Computed values

hybrid DFT (HSE06) predicts that As on Ga's site next to Ga on As's site in zinc-blende GaAs in F-43m (charge +1, spin 1/2, about Cs symmetry, nucleus: As with 4 Ga at 2.45 to 2.46 Å, 3.97 Å from the atom with the most spin, mean of 2 alike) (remark: probably depends on the cell's size; sensitive to the k-mesh; rough, as it's sensitive to the k-mesh) has a CQ(⁷⁵As) of -11.7 MHz and a quadrupole asymmetry parameter of 0.59.